First-principles data

crystal  space group  system  method  remark  result
tetragonal Ti2RhPtCu2Al2  P-4m2, no. 115  neutral Rh_Al defect, pure-element reservoirs, 32-atom supercell  rev-vdW-DF2  doubtful: it includes the strain energy of another functional's geometry  E_f 1.25 eV
monoclinic ZrSnS4  C2/m, no. 12  two-dimensional crystal, 1-layer  r2SCAN+rVV10  -  orientationally averaged effective hole mass (harmonic average) 0.378 mₑ
(110)-oriented cubic HoOH surface  F-43m, no. 216  t_film = 3.7 Å  BEEF-vdW  -  largest local spin magnetic moment μ_spin 3.811 μB
rhombohedral Na4BaAs2  R-3m, no. 166  neutral Va_As defect, pure-element reservoirs, 28-atom supercell  r2SCAN+D3(BJ)  doubtful: it includes the strain energy of another functional's geometry  E_f 3.80 eV
orthorhombic Cs5Nb2S4Br9  Immm, no. 71  neutral Nb_Br defect (site 1 of 3), simulation box of 40 atoms  r2SCAN  doubtful: two programs disagree under PBEsol  largest local spin magnetic moment μ_spin 4.539 μB
tetragonal BaIrNiAs2  I-4m2, no. 119  -  r2SCAN+rVV10  -  heat of formation -0.70 eV per atom
NaC2O2  P21/c  neutral O vacancy (3-fold site), 40-atom cell  LDA  -  calculated largest energy gap near the Fermi level 2.014 eV; calculated electronic gap between occupied and empty levels 2.014 eV
(11-20)-oriented Ta2AlC MAX phase surface  P63/mmc, no. 194  t_film = 6.1 Å  HSE06  doubtful: it includes the strain energy of another functional's geometry  γ_surf 3.01 J m⁻²
(110)-oriented tetragonal RhPt5 surface  P4/mmm, no. 123  t_film = 3.9 Å  HSE06  doubtful  DOS within ~0.2 eV of EF 0.860 states/eV per atom
monoclinic Li2CoCrO4  P2/m, no. 10  Fe_Co defect, on 1 of 8 sublattice sites  PBEsol  -  total spin magnetic moment of the cell 5 μB; largest local spin magnetic moment μ_spin 3.719 μB
cubic ScMnFe4  F-43m, no. 216  Os_Fe defect, on 1 of 16 sublattice sites  r2SCAN  -  substitutional energy -0.50 eV
SrPtGa  P-6m2  Hg substituting for Ga, 1 in 8  SCAN  -  DOS within ~0.4 eV of EF 0.543 states/eV per atom
La2WO6  P21/c  Cl substituting for O (site 2 of 3), 4.17% Cl  PBEsol  doubtful: differences from other cells or methods may come from unequal k-meshes, smearings or other settings  largest local spin magnetic moment μ_spin 0.216 μB
(11-20)-oriented rhombohedral InGa3PAs3 surface  R3m, no. 160  t_film = 10.1 Å  r2SCAN+D4  -  γ_surf 0.76 J m⁻²
orthorhombic MnV5Co8Ga2  Amm2, no. 38  -  r2SCAN  -  DOS within ~0.4 eV of EF 0.540 states/eV per atom; spin polarization near the Fermi level 87.03 %; largest local spin magnetic moment μ_spin 3.359 μB; energy relative to the composition-weighted average of Mn3Co4Ga and V3Co4Ga in their I4/mmm forms -14.72 meV per atom
tetragonal In2GaAlAs4  I-42m, no. 121  neutral In_i defect, pure-element reservoirs, 40-atom supercell  HSE06  doubtful: it includes the strain energy of another functional's geometry  E_f 2.89 eV